{"compound": "ordered BeSe₀.₁₂₅S₀.₈₇₅", "space_group": "F4̄3m", "method": "PET-MAD-S 1.6+D3(BJ) (machine-learned potential)", "mixing energy relative to BeSe and BeS in the F4̄3m structure [meV per atom]": 7.898}